Simulation summary

formula  symmetry  functional  remark  average nearest-neighbor distance at the 4-coordinate Ge site [angstrom]
Y$_{2}$WMoGe$_{2}$C  #8  r²SCAN  -  2.599
Ba$_{2}$Zn$_{2}$Ge  #15  r²SCAN  doubtful: the cells may differ in a second way, such as a distortion that only some of them made, so their differences needn't come from the stated change  2.642